Calculated properties

r2SCAN+rVV10 predicts that ZrCuSi$_2$ (zirconium copper silicide) (P4/nmm) has a volume per atom of 15 A^3/atom.

HSE06 gives PbGe$_3$ (lead germanide) (C2/m) a volume per atom of 27 A^3/atom.

r²SCAN gives HgInSbSe (R3m) a volume per atom of 33 A^3/atom.

PBEsol+DMFT predicts that the Ru-Pb compound Ru$_5$Pb$_3$ (Cmmm) has a highest long-lived on-site d-electron moment in the paramagnetic (PM) phase of 1.165 μ_B, a largest unscreened (instantaneous) d-shell local moment of 1.835 μ_B and a m*/m$_{band}$ of 1.977.

HSE06 gives Cs2ZnSnTe4 (I-42m) (remark: without LO-TO splitting) a highest Γ-point phonon frequency of 203 cm^-1.

PBEsol gives white tin (Sn) a basal-plane resistivity scaling figure of merit (ρ$_{0λ}$) of 8.027 10⁻¹⁶ Ω m² and an out-of-plane (c-axis) ρλ product of 9.166 10⁻¹⁶ Ω m².

LDA predicts that Ba$_3$PCl$_3$ (Pm$\bar{3}$m) has a m$_e$* of 0.41 m_0.

PBEsol+DMFT gives KSrRhH6 (F-43m) (+3% biaxial strain in the (110) plane, other dimensions held) a highest long-lived on-site d-electron moment in the paramagnetic (PM) phase of 0.000 μ_B and a largest unscreened (instantaneous) d-shell local moment of 1.055 μ_B.

MACE-MPA-0+D3(BJ) (machine-learned potential) gives Na$_2$AcLuSe$_4$ (sodium actinium lutetium selenide) (P2/m) a formation enthalpy of -1.7 eV atom⁻¹.

PBEsol gives the Hf-Mn-Pt compound HfMnPt$_2$ (I4/mmm) a magnetic moment per atom of 0.9 Bohr magnetons per atom.

HSE06 gives La2ScZn (P4mm) (remark: doubtful: it relaxed to a cell whose proportions differ from the given one's by over 8%) a calculated VBM–CBM gap of 0.0 eV.

SevenNet-l3i5 (machine-learned potential) predicts that Ba2CuO2F (R-3m) (remark: without LO-TO splitting) has a highest Γ-point phonon frequency of 621 cm^-1.

HSE06 gives RbNa$_2$OCl (P4/mbm) a calculated VBM–CBM gap of 2.5 eV.

PBEsol predicts that Ag$_2$HgGeSe$_2$Te$_2$ (Fmm2) (+3% uniaxial strain along [100]) (remark: without LO-TO splitting) has a highest Γ-point phonon frequency of 231 cm^-1.

HSE06 predicts that W2V2SSe7 (P3m1) (on the lattice of W2Mo2SSe7) has a calculated VBM–CBM gap of 0.0 eV.

AM05 predicts that Zr2VN3 (C2/m) has a magnetic moment per atom of 0.2 Bohr magnetons per atom.

LDA gives ZnAl$_2$SnSb$_4$ (zinc aluminum tin antimonide) (I$\bar{4}$2m) (remark: doubtful: it includes the strain energy of another functional's geometry) a formation enthalpy of -0.1 eV atom⁻¹.

OFR2 gives ScInPbBr$_6$ (scandium indium lead bromide) (P312) a m$_e$* of 3.03 m_0.

r²SCAN predicts that the Ba-La-Au compound BaLa$_2$Au (P4mm) has a volumetric mass density of 7.008 g cm⁻³, an avg. NN distance r$_{NN}$ of 3.384 angstrom, an a-axis lattice constant of 3.901 angstrom, a unit-cell parameter c of 9.531 angstrom and a ⟨d⟩ from the Au site to its 13 NNs of 3.564 angstrom.

rev-vdW-DF2 predicts that Mg4Cu3Ga (P4/mmm) (on the lattice of Mg4Au3Ga) (remark: doubtful) has a D(E) averaged from about 0.2 eV below to about 0.2 eV above E$_F$ of 0.334 states/eV per atom.

SCAN0 predicts that Ba$_2$LaBiO$_6$ (barium lanthanum bismuth oxide) (R$\bar{3}$) has a calculated smallest direct gap of 5.165 eV. Measurements on Ba2LaBiO6 (monoclinic double perovskite, C2/m) find an optical gap of 1.77 eV (powder, diffuse reflectance).

PBEsol predicts that the Sr-Pd-Al compound SrPdAl$_3$ (I4mm) (+1.12% shear strain between [001] and [110]) has a D(E) averaged from about 0.2 eV below to about 0.2 eV above E$_F$ of 0.460 states/eV per atom, an E(ε) − E(0) of 0.314 meV atom⁻¹ and a tangential stress of 0.450 GPa.

r2SCAN+D4 gives LaBr2 (R3m) (+1.2% biaxial strain in the (0001) plane) (remark: doubtful: the average over energy may be far from the value at the Fermi level itself, and can even change the other way) a D(E) averaged from about 0.2 eV below to about 0.2 eV above E$_F$ of 1.504 states/eV per atom.

revTPSS gives Li$_2$BaBiP (lithium barium bismuth phosphide) (I4mm) a D(E) averaged from about 0.2 eV below to about 0.2 eV above E$_F$ of 0.152 states/eV per atom.